Computed values

| crystal | theory | equilibrium interface separation d_eq [Å] |
|---|---|---|
| Pb(111)/polar orthorhombic hafnia-structured ZrO2(110) interface | r²SCAN+rVV10 | 2.61 |